Calculated properties

Compound & Space group & System & Theory & Remark & Substitution energy [eV] \\
\hline
rhombohedral ScInGa2O6 & R3, no. 146 & Sn replacing In (Sn_In), on 1 of 4 sublattice sites & vdW-DF2 & doubtful: it includes the strain energy of another functional's geometry & 1.22 \\
rhombohedral TiTaC2 & R-3m, no. 166 & Zr replacing Ta (Zr_Ta), on 1 of 8 sublattice sites & DFT-PBE & doubtful: it includes the strain energy of another functional's geometry & -0.43 \\
tetragonal Na4OBr2 & I4/mmm, no. 139 & P replacing O (P_O), on 1 of 5 sublattice sites & DFT-PBE & - & 5.44 \\
W2Mo2S5Se3 & P3m1 & Sb substituting for S (site 4 of 5), 1 in 15 & DFT (LDA) & doubtful: it includes the strain energy of another functional's geometry & 2.83 \\
tetragonal CsOs2O6 & I4_1/amd, no. 141 & N replacing O (N_O), on 1 of 24 sublattice sites & DFT-PBEsol & - & 2.18 \\
trigonal BiNb2SbS4 & P-3m1, no. 164 & Br replacing S (Br_S) (site 2 of 2), on 1 of 16 sublattice sites & SevenNet-l3i5 (machine-learned potential) & - & 0.75 \\
Ta2VC3 & C2/m & Pb substituting for Ta, 1 in 10 & DFT (LDA) & doubtful: it includes the strain energy of another functional's geometry & 8.66 \\
tetragonal Zr2TaC2N & I4/mmm, no. 139 & W replacing Zr (W_Zr), on 1 of 10 sublattice sites & DFT-r2SCAN & - & 2.56 \\
HfSTe & P3m1 & As substituting for S, 1 in 9 & PBE+D3(BJ) & - & 1.88 \\
trigonal WNb2 & P-3m1, no. 164 & Mn replacing W (Mn_W), +1% equibiaxial strain in (0001) ∥ cubic {111}, replacing 1 in every 9 & DFT-PBE & - & 0.32 \\
AlGa2As3 & Imm2 & Sn substituting for Ga, 1 in 10 & DFT-PBE & doubtful & 1.33 \\
monoclinic InGa2Al3P6 & Cm, no. 8 & Si replacing Ga (Si_Ga) (site 2 of 2), on 1 of 6 sublattice sites & PBE+D3(BJ) & doubtful: it includes the strain energy of another functional's geometry & 1.20 \\